Relaxed structures from a DFT study of TaCl5 adsorbed on fluorinated bixbyite In2O3(111), with 3.4 bridging F per nm²

They can include metastable forms and reference structures, such as a clean host or a free molecule. Learned potentials proposed many of the starting structures, and made any amorphous part.

A slab (Cl5F12In48O66Ta), relaxed in r2SCAN+rVV10 with the first 43 atoms held:
132
Lattice="14.3236 0 0 -7.1618 12.4046 0 0 0 30" pbc="T T F"
F 4.151 0.143 5.001
F 12.12 3.526 5
F 5.206 8.733 5
F -0.077 6.39 5.285
F 1.662 9.144 5.285
F -1.592 9.274 5.285
O 3.451 6.006 5.653
O -3.689 6.41 5.653
O 0.231 12.391 5.653
O 8.844 3.03 5.839
O 5.36 3.228 5.839
O 7.274 6.145 5.839
O 10.521 0.148 5.889
O 2.026 3.216 5.889
O 8.93 9.039 5.889
In -1.907 5.341 6.19
In 3.485 8.084 6.189
In -1.586 11.382 6.19
In 3.672 1.929 6.34
In 7.034 1.99 6.258
In 10.812 2.217 6.339
In 9.079 5.097 6.258
In 5.365 5.315 6.258
In 6.994 8.256 6.339
In -0.003 8.269 6.433
In 1.715 5.209 6.535
In -3.512 8.311 6.535
In 1.789 11.287 6.535
In 0.351 2.24 6.654
In -5.401 10.977 6.654
In 5.042 11.591 6.654
O 1.878 0.639 6.799
O 12.827 1.309 6.797
O 6.772 10.455 6.797
O -0.246 4.362 7.107
O 3.502 10.012 7.106
O -3.265 10.432 7.107
O 5.278 0.785 7.202
O 11.001 4.179 7.202
O 5.2 7.438 7.201
O -1.668 7.31 7.318
O 1.661 7.307 7.317
O -0.001 10.191 7.318
O 7.29 2.262 8.329
O 5.396 4.937 8.344
O 8.716 5.213 8.315
O 10.541 1.851 8.519
O 7.443 8.229 8.519
O 3.481 2.343 8.567
O 1.939 4.858 8.738
O -3.914 8.295 8.699
O 1.966 11.654 8.694
O -5.561 11.164 8.846
O 5.254 11.641 8.815
O 0.299 2.008 8.859
In 12.52 1.349 9.13
In 6.869 10.18 9.138
In 2.062 0.888 9.197
In 5.414 1.304 9.215
In 10.486 4.064 9.201
In 5.537 7.043 9.21
In -0.008 4.143 9.309
In -3.586 10.334 9.303
In 3.571 10.34 9.298
In 8.748 1.214 9.45
In 7.144 4.15 9.351
In 8.892 6.992 9.444
In 1.771 6.922 9.475
In -2.067 7.396 9.464
In 0.275 10.499 9.464
In 3.801 4.184 9.581
O -0.311 6.245 9.777
O 1.903 9.029 9.758
O -1.609 9.536 9.771
O -1.932 3.402 9.909
O 5.163 9.012 9.925
O -3.279 12.383 9.955
O 6.871 0.062 10.106
O 10.829 5.944 10.121
O 3.743 6.342 10.179
O 7.02 6.053 10.338
O 5.581 3.071 10.407
O 8.879 3.339 10.358
O 12.612 0.944 11.232
O 7.14 10.519 11.249
O 9.133 0.842 11.435
O 9.022 7.514 11.443
O 1.763 1.067 11.488
O 0.24 3.965 11.508
O -3.897 10.194 11.506
O 3.628 10.675 11.482
O 3.374 3.905 11.695
O 1.473 7.027 11.754
O -1.87 7.629 11.815
O 0.389 10.227 11.785
In -0.342 6.051 11.979
In 2.115 9.12 11.954
In -1.737 9.671 11.953
In 14.288 0.036 12.129
In -1.757 3.082 12.07
In 5.352 9.429 12.087
In -3.667 12.267 12.098
In 7.346 0.03 12.309
In 10.644 6.37 12.318
In 10.838 0.189 12.42
In 8.988 2.993 12.437
In 3.482 6.099 12.351
In 7.315 6.359 12.417
In 8.724 9.321 12.439
In 5.369 3.303 12.516
In 1.743 3.038 12.642
O -2.028 5.076 12.735
O 5.479 5.402 12.734
O -1.751 11.598 12.66
O 7.109 2.156 12.792
O 8.964 5.088 12.849
O 3.775 8.173 12.758
O 10.876 2.263 12.994
O 6.916 8.361 12.999
F -0.269 1.914 13.243
O 4.169 1.548 13.336
F -5.682 11.385 13.274
F 5.477 11.524 13.297
F 1.983 5.073 13.568
F -4.15 8.143 13.626
F 1.964 11.898 13.607
Cl 1.937 2.279 15.013
Ta 4.324 1.333 15.233
Cl 5.098 3.635 15.182
Cl -3.671 11.574 15.269
Cl 6.485 0.593 15.473
Cl 3.873 1.662 17.484

A slab (Cl5F12In48O66Ta), relaxed in r2SCAN+rVV10 with the first 43 atoms held:
132
Lattice="14.3236 0 0 -7.1618 12.4046 0 0 0 30" pbc="T T F"
F 4.151 0.143 5.001
F 12.12 3.526 5
F 5.206 8.733 5
F -0.077 6.39 5.285
F 1.662 9.144 5.285
F -1.592 9.274 5.285
O 3.451 6.006 5.653
O -3.689 6.41 5.653
O 0.231 12.391 5.653
O 8.844 3.03 5.839
O 5.36 3.228 5.839
O 7.274 6.145 5.839
O 10.521 0.148 5.889
O 2.026 3.216 5.889
O 8.93 9.039 5.889
In -1.907 5.341 6.19
In 3.485 8.084 6.189
In -1.586 11.382 6.19
In 3.672 1.929 6.34
In 7.034 1.99 6.258
In 10.812 2.217 6.339
In 9.079 5.097 6.258
In 5.365 5.315 6.258
In 6.994 8.256 6.339
In -0.003 8.269 6.433
In 1.715 5.209 6.535
In -3.512 8.311 6.535
In 1.789 11.287 6.535
In 0.351 2.24 6.654
In -5.401 10.977 6.654
In 5.042 11.591 6.654
O 1.878 0.639 6.799
O 12.827 1.309 6.797
O 6.772 10.455 6.797
O -0.246 4.362 7.107
O 3.502 10.012 7.106
O -3.265 10.432 7.107
O 5.278 0.785 7.202
O 11.001 4.179 7.202
O 5.2 7.438 7.201
O -1.668 7.31 7.318
O 1.661 7.307 7.317
O -0.001 10.191 7.318
O 7.319 2.271 8.343
O 5.492 4.966 8.343
O 8.743 5.228 8.372
O 10.524 1.863 8.546
O 3.489 2.358 8.525
O 7.479 8.194 8.592
O 1.957 4.879 8.688
O -3.922 8.255 8.742
O 1.948 11.638 8.693
O 0.296 2.014 8.816
O -5.561 11.144 8.804
O 5.245 11.655 8.813
In 2.066 0.871 9.134
In 12.531 1.355 9.124
In 6.88 10.19 9.126
In 5.416 1.311 9.211
In 10.487 4.064 9.231
In 5.596 7.072 9.211
In 0.018 4.133 9.278
In -3.572 10.339 9.273
In 3.554 10.337 9.284
In 8.737 1.183 9.45
In 7.177 4.152 9.415
In 3.841 4.229 9.466
In 1.8 6.932 9.452
In -2.036 7.383 9.476
In 0.235 10.463 9.478
In 8.926 6.965 9.621
O -0.27 6.234 9.77
O 1.875 9.035 9.784
O -1.634 9.51 9.815
O -1.924 3.403 9.882
O 5.169 9.053 9.889
O -3.259 12.392 9.909
O 6.85 0.023 10.097
O 3.78 6.429 10.101
O 10.849 5.948 10.221
O 5.595 3.071 10.393
O 8.889 3.39 10.488
O 7.03 6.072 10.458
O 12.664 0.94 11.246
O 7.167 10.515 11.234
O 1.662 0.968 11.271
O 9.08 0.772 11.439
O 0.282 3.873 11.433
O -3.981 10.228 11.373
O 3.303 4.08 11.458
O 3.603 10.681 11.461
O 1.526 6.994 11.775
O 9.064 7.246 11.815
O -1.725 7.591 11.822
O 0.314 10.173 11.84
In -1.681 3.031 12.032
In -0.222 5.954 11.965
In 2.087 9.121 11.977
In 5.325 9.469 12.039
In -1.91 9.633 12.047
In 0.003 0.002 12.126
In -3.693 12.357 12.069
In 3.457 6.073 12.288
In 0.097 12.308 12.294
In 10.846 0.17 12.4
In 1.887 2.909 12.425
In 8.755 9.318 12.399
In 8.869 2.715 12.487
In 5.208 3.161 12.489
In -3.417 6.456 12.45
In 7.106 6.362 12.566
O -1.898 5.008 12.714
O 3.784 8.168 12.717
O -1.869 11.57 12.747
O 6.931 1.952 12.795
O 5.344 5.258 12.842
O 10.897 2.248 12.866
O 6.902 8.43 12.893
O 3.632 1.839 13.013
F 0.032 1.877 13.291
F -5.556 11.406 13.291
F 5.487 11.511 13.282
O 8.218 4.629 13.404
F -3.668 8.693 13.431
F 1.969 4.806 13.546
F 1.987 11.852 13.591
Cl 10.408 5.855 14.905
Cl 9.216 2.485 15.306
Ta 8.209 4.616 15.32
Cl 7.188 6.766 15.326
Cl 6.126 3.658 15.629
Cl 8.815 4.88 17.543

A slab (Cl5F12In48O66Ta), relaxed in r2SCAN+rVV10 with the first 43 atoms held:
132
Lattice="14.3236 0 0 -7.1618 12.4046 0 0 0 30" pbc="T T F"
F 4.151 0.143 5.001
F 12.12 3.526 5
F 5.206 8.733 5
F -0.077 6.39 5.285
F 1.662 9.144 5.285
F -1.592 9.274 5.285
O 3.451 6.006 5.653
O -3.689 6.41 5.653
O 0.231 12.391 5.653
O 8.844 3.03 5.839
O 5.36 3.228 5.839
O 7.274 6.145 5.839
O 10.521 0.148 5.889
O 2.026 3.216 5.889
O 8.93 9.039 5.889
In -1.907 5.341 6.19
In 3.485 8.084 6.189
In -1.586 11.382 6.19
In 3.672 1.929 6.34
In 7.034 1.99 6.258
In 10.812 2.217 6.339
In 9.079 5.097 6.258
In 5.365 5.315 6.258
In 6.994 8.256 6.339
In -0.003 8.269 6.433
In 1.715 5.209 6.535
In -3.512 8.311 6.535
In 1.789 11.287 6.535
In 0.351 2.24 6.654
In -5.401 10.977 6.654
In 5.042 11.591 6.654
O 1.878 0.639 6.799
O 12.827 1.309 6.797
O 6.772 10.455 6.797
O -0.246 4.362 7.107
O 3.502 10.012 7.106
O -3.265 10.432 7.107
O 5.278 0.785 7.202
O 11.001 4.179 7.202
O 5.2 7.438 7.201
O -1.668 7.31 7.318
O 1.661 7.307 7.317
O -0.001 10.191 7.318
O 7.309 2.264 8.322
O 5.457 4.961 8.338
O 8.716 5.227 8.33
O 10.547 1.84 8.528
O 3.482 2.345 8.538
O 7.451 8.218 8.55
O 1.94 4.874 8.705
O -3.913 8.291 8.723
O 1.969 11.643 8.702
O 0.295 2.019 8.833
O -5.56 11.131 8.836
O 5.252 11.651 8.827
In 12.537 1.352 9.14
In 6.867 10.19 9.127
In 2.06 0.867 9.153
In 5.417 1.296 9.207
In 10.487 4.033 9.196
In 5.57 7.068 9.211
In 0.003 4.14 9.313
In -3.572 10.334 9.322
In 3.562 10.333 9.305
In 7.167 4.146 9.369
In 8.747 1.203 9.451
In 3.828 4.221 9.467
In 1.782 6.919 9.471
In 8.905 6.992 9.505
In -2.059 7.401 9.481
In 0.267 10.492 9.473
O -0.295 6.243 9.79
O 1.893 9.018 9.783
O -1.609 9.541 9.8
O -1.927 3.389 9.921
O 5.173 9.043 9.92
O -3.268 12.375 9.925
O 6.885 0.064 10.097
O 10.819 5.914 10.101
O 3.766 6.426 10.131
O 5.603 3.054 10.381
O 8.884 3.324 10.375
O 7.031 6.063 10.394
O 12.641 0.948 11.281
O 1.663 0.966 11.303
O 7.131 10.506 11.264
O 9.121 0.848 11.455
O 0.268 3.928 11.506
O 3.341 4.085 11.47
O 3.611 10.663 11.507
O 9.106 7.503 11.56
O -3.897 10.22 11.555
O 1.482 6.971 11.823
O -1.915 7.591 11.767
O 0.384 10.231 11.782
In -0.353 6.037 11.992
In 2.088 9.084 11.975
In -1.74 9.681 12.01
In -1.69 3.022 12.085
In 5.324 9.407 12.082
In -3.654 12.369 12.097
In 14.307 0.019 12.159
In 7.329 0.02 12.303
In 3.497 6.054 12.326
In 10.674 6.213 12.261
In 10.828 0.176 12.443
In 1.9 2.935 12.443
In 8.657 9.379 12.363
In 8.957 2.931 12.453
In 5.24 3.17 12.463
In 7.283 6.282 12.48
O -2.004 4.996 12.722
O -1.768 11.676 12.666
O 3.772 8.133 12.753
O 7.05 2.12 12.874
O 8.953 5.024 12.856
O 5.467 5.246 12.877
O 3.659 1.858 13.019
O 10.892 2.244 13.002
O 6.901 8.319 12.96
F 0.028 1.895 13.318
F -5.638 11.41 13.333
F 5.487 11.505 13.312
F 2.174 4.764 13.637
F 1.948 11.915 13.633
F -1.283 9.206 14.143
Cl -4.113 8.026 14.322
Cl -1.301 6.644 15.421
Cl -3.186 10.827 15.692
Ta -2.13 8.781 15.874
Cl -0.339 9.514 17.036
Cl -3.381 8.056 17.634
